First-principles data

r2SCAN gives orthorhombic CaPdCu2Si [Imm2] (remark: metallic, and in good metals electrons carry most of the heat) a bulk modulus divided by modulus of rigidity of 3.06, a longitudinal elastic wave velocity (vl) of 4.83 km s⁻¹, a shear-wave speed cs of 2.30 km s⁻¹, an average speed of sound of 2.59 km s⁻¹, a characteristic Debye temperature Θ of 302 K and a κph,min of 0.81 W/(m K).